[PBE] SiGe (R3m), (0001) in-plane biaxial strain of +0.8%: cell volume per atom = 22.4 Å³ per atom
[PET-OMat-S (machine-learned potential)] VTiO4 (I-4m2): cell volume per atom = 11.6 Å³ per atom